DFT results

Within PBEsol, a Bi atom occupying a Si lattice site (BiSi) in tetragonal yttrium disilicide (on 1 of 20 sublattice sites) is found to have a substitution energy of 1.8 eV. Mg substituting for Cu (site 1 of 2) in Cu3AsS4 in I-42m (1 in 15) was studied in r²SCAN, where its substitution energy equals -1.7 eV. Within PBEsol, Hf substituting for Zr (12-fold site) in Zr3Cu4Si4 in C2/m (1 in 9) is found to have a substitution energy of 0.3 eV. Sn substituting for Ga (next to 3 As and 1 P) in Ga3AlPAs3 in Pmm2 (1 in 12) was studied in PET-OMAD-S (machine-learned potential), where its substitution energy equals 0.7 eV.